r²SCAN predicts that Ge₅SSe₃Te [R3m] (at 1.5 GPa) has a theoretical electronic band gap of 0.51 eV.
PBEsol predicts that Ba2AuCu [P4/mmm] has an electronic density of states near the Fermi level (within about 0.2 eV) of 0.879 states/eV per atom, a Voigt–Reuss–Hill shear modulus of 14.43 GPa, a Young's modulus E in the Hill approximation of 37.72 GPa, a second-order elastic constant C11 of 51.47 GPa, a second-order elastic constant C12 of 23.50 GPa and a second-order elastic constant C13 of 22.81 GPa.
PBEsol gives BaSiCl6 [Fm-3m] (remark: doubtful) a harmonic mean of the directional hole effective masses of 2.806 m_e.
PBEsol predicts that Ca₃AlGa₂Si₂NbO₁₄ [C2] (+0.5% uniaxial strain along [100]) has a volume per atom of 12.1 Å³ per atom.
LDA predicts that Y₂Sc [Cmcm] (on the lattice of La2Sc) has a theoretical electronic band gap of 0.00 eV.
WC gives AgLa [Pm3̄m] an electronic density of states near the Fermi level (within about 0.2 eV) of 1.077 states/eV per atom and a mean Fermi speed of 4.611 10⁵ m/s.
HSE06 predicts that V₃Ni₂ [I4/mmm] has a volume per atom of 11.8 Å³ per atom.
PBEsol gives KSnAs [P3m1] a wavenumber of the lowest-lying optical phonon at the Brillouin zone centre (negative if imaginary) of 88.69 cm-1.
r²SCAN gives Sr₂AuP [R3̄m] a heat of formation of -1.04 eV/atom.
AM05 gives SrCaPt2Zn [Imm2] a heat of formation of -0.73 eV/atom.
r²SCAN predicts that PtNi₃ [R3̄m] has a volume per atom of 12.2 Å³ per atom.
PBEsol gives BaTiF₆ (barium fluorotitanate) [R3̄m] (remark: without LO-TO splitting) a maximum zone-center phonon frequency (no LO-TO splitting) of 606 cm-1.